Computed values

When tetragonal pentatungsten trisilicide (I4/mcm, No. 140) (structure type W5Si3, tensile axis ∥ [100], other σij = 0) is calculated with r2SCAN, the W-Si bond length (most elongated bond of this type) under a tensile strain of 0% is 2.583 Å, the W-Si bond length (most elongated bond of this type) under a tensile strain of 1% is 2.598 Å, the W-Si bond length (most elongated bond of this type) under a tensile strain of 2.5% is 2.622 Å, the W-Si bond length (most elongated bond of this type) under a tensile strain of 5% is 2.667 Å, the W-Si bond length (most elongated bond of this type) under a tensile strain of 7.5% is 2.719 Å and the W-Si bond length (most elongated bond of this type) under a tensile strain of 10% is 2.785 Å.